DFT results

AM05 run on cubic Cu2O [No. 224] finished: formation energy = -0.3 eV per atom [lab value: formation enthalpy = -168.6 kJ/mol, or -0.5825 eV/atom (cubic)]
PET-OMat-S (machine-learned potential) run on chalcopyrite Ga2PAs finished: formation energy = -0.4 eV per atom
LDA run on MgZn4S5 [R3m] (remark: doubtful: it includes the strain energy of another functional's geometry) finished: formation energy = -1.0 eV per atom
PBE run on monoclinic TiIrSi2 [No. 11] (remark: doubtful: it includes the strain energy of another functional's geometry) finished: formation energy = -0.6 eV per atom